[r2SCAN] Ag3PtF7 (Cm), neutral F vacancy (site 2 of 5), 33-atom cell: total spin moment m_s of the cell = 1 Bohr magnetons, largest local spin magnetic moment μ_spin = 0.441 Bohr magnetons
[HSE06] Pb2SnSTe2 (P3m1), (11-20) surface plane, 8.8 Å film: E_vac − E_CBM = 3.41 eV
[HSE06] W2SO5 (P4mm): m_h* (harmonic average over directions) = 1.510 mₑ
[SOGGA] BeZn2STe2 (P63mc): effective mass of electrons = 0.16 mₑ
[PBEsol] Y4Au3Zn (P4/mmm), neutral Au-site vacancy (VAu) (8-fold site), 32-atom cell (remark: doubtful): average DOS within approximately ±0.4 eV of the Fermi level = 0.723 states/eV per atom
[HSE06] La2Pt3Zn4In (P-4m2): average DOS within approximately ±0.4 eV of the Fermi level = 0.463 states/eV per atom
[HSE06] Cd2V2O7 (cadmium pyrovanadate) (C2/m): Debye characteristic temperature from elastic data = 350.4 K
[r2SCAN] Ca3Au2AgIn3 (P31m), neutral Au-site vacancy (VAu), 27-atom cell: average DOS within approximately ±0.4 eV of the Fermi level = 0.499 states/eV per atom
[HSE06+D3(BJ)] SnPt3Se8 (P-3m1), neutral Se-site vacancy (VSe) (site 1 of 4), 36-atom cell: average DOS within approximately ±0.4 eV of the Fermi level = 0.173 states/eV per atom
[PBEsol+DMFT] CoNi3 (P4/mmm), (110) surface plane, 5.2 Å film: largest paramagnetic-state d-shell local moment at long times = 1.699 Bohr magnetons, largest instantaneous d-electron local moment = 1.894 Bohr magnetons
[r2SCAN] PdTe2 (palladium ditelluride) (Pnma), neutral C interstitial defect (C_i), 24-atom cell, Te-rich: formation energy = 3.72 eV
[HSE06] WRu2Ni (P4/mmm), neutral Ni-on-W antisite, 32-atom cell, from the pure elements (remark: doubtful: it includes the strain energy of another functional's geometry): formation energy = 1.73 eV